Computed values

When TiO2 [P3221] is calculated with GFN1-xTB (tight binding), the total energy with respect to the P3121 structure is 0.00 meV per atom.